At the transition-state theory on rev-vdW-DF2//r2SCAN+rVV10 level, bis(ethylcyclopentadienyl)ruthenium adsorbed on a full inhibitor layer of pivalic acid (bound by tBuCOOH + NH2* → C5H9O2* + NH3; 3.4 per nm²), less one molecule per cell, on a-Si3N4 with an areal density of 4.3 per nm² for NH2 and 4.3 per nm² for NH (at a gas pressure of 10 Pa, in a 1.16 nm² simulation cell) (remark: not checked against measurements; one patch of a glass that a learned potential made; the slab has a lower form; with estimated vibrations) shows a log10 of the equilibrium fractional coverage by the intact molecule, ignoring reactions (250 °C) of -8.1.
According to transition-state theory on HSE06-D3(BJ)//r2SCAN+rVV10, MoCl5 adsorbed on a full inhibitor layer of butanethiol (bound by BuSH + OH* → C4H9S* + H2O; 3.1 per nm²) on a-Ta2O5 (4.7 OH/nm²) (at a gas pressure of 10 Pa, in a 1.27 nm² simulation cell) (remark: not checked against measurements; one patch of a glass that a learned potential made; other bonds change too; the slab has a lower form; with estimated vibrations) has a log10 of the equilibrium fractional coverage by the intact molecule, ignoring reactions (400 °C) of -2.7.
According to transition-state theory on r2SCAN+rVV10, tricarbonyl(1,3-cyclohexadiene)ruthenium adsorbed on a-SiO2 (4.1 OH/nm²) (at a gas pressure of 10 Pa, in a 1.45 nm² simulation cell) (remark: not checked against measurements; one patch of a glass that a learned potential made; the slab has a lower form) has a log10 of the equilibrium fractional coverage by the intact molecule, ignoring reactions (250 °C) of -6.7.
At the transition-state theory on r2SCAN+rVV10 level, MoCl5 adsorbed on a full inhibitor layer of pyridine (bound by pyridine → pyridine*; 2.5 per nm²), less one molecule per cell, on bare Ru(0001) slab (at a gas pressure of 10 Pa, in a 1.57 nm² simulation cell) (remark: not checked against measurements; with estimated vibrations) shows a log10 of the equilibrium fractional coverage by the intact molecule, ignoring reactions (400 °C) of 0.0.
According to transition-state theory on r2SCAN+rVV10, HfCl4 adsorbed on a full inhibitor layer of butanethiol (bound by BuSH → C4H9S* + ½ H2; 5.6 per nm²), less one molecule per cell, on clean TiN(100) surface (at a gas pressure of 10 Pa, in a 1.78 nm² simulation cell) (remark: not checked against measurements; the reference layer relaxed to a lower form; with estimated vibrations) has a log10 of the equilibrium fractional coverage by the intact molecule, ignoring reactions (250 °C) of -10.2.
According to transition-state theory on r2SCAN+rVV10, tricarbonyl(2,3-dimethylbutadiene)ruthenium adsorbed on a full inhibitor layer of acetylacetone (enol) (bound by Hacac → C5H7O2* + ½ H2; 2.7 per nm²) on bare Cu(111) slab (at a gas pressure of 10 Pa, in a 1.48 nm² simulation cell) (remark: not checked against measurements; the inhibitors move aside, over an unknown barrier; with estimated vibrations) has a log10 of the equilibrium fractional coverage by the intact molecule, ignoring reactions (250 °C) of -9.5.
At the transition-state theory on optB88-vdW//r2SCAN+rVV10 level, hexanethiol adsorbed on a-HfO2 (6.7 OH/nm²) (at a gas pressure of 10 Pa, in a 1.19 nm² simulation cell) (remark: not checked against measurements; one patch of a glass that a learned potential made) shows a log10 of the equilibrium fractional coverage by the intact molecule, ignoring reactions (250 °C) of -1.7.
At the transition-state theory on rev-vdW-DF2//r2SCAN+rVV10 level, MoCl5 adsorbed on a full inhibitor layer of 1,2,4-triazole (bound by triazole → C2H3N3*; 2.7 per nm²), less one molecule per cell, on bare W(110) slab (at a gas pressure of 10 Pa, in a 1.48 nm² simulation cell) (remark: not checked against measurements; with estimated vibrations) shows a log10 of the equilibrium fractional coverage by the intact molecule, ignoring reactions (400 °C) of 0.0.
According to transition-state theory on ωB97M-V//r2SCAN+rVV10, MoO2Br2 adsorbed on a-Al2O3 (7.2 OH/nm²) (at a gas pressure of 10 Pa, in a 1.11 nm² simulation cell) (remark: not checked against measurements; includes a surface proton's move; one patch of a glass that a learned potential made; the slab has a lower form) has a log10 of the equilibrium fractional coverage by the intact molecule, ignoring reactions (250 °C) of 0.0.
At the transition-state theory on rev-vdW-DF2//r2SCAN+rVV10 level, 3-hexyne adsorbed on bare Mo(110) (1.12 nm² cell, gas at 10 Pa) (remark: this method missed its lab check on desorption) shows a log10 of the equilibrium fractional coverage by the intact molecule, ignoring reactions (250 °C) of 0.0.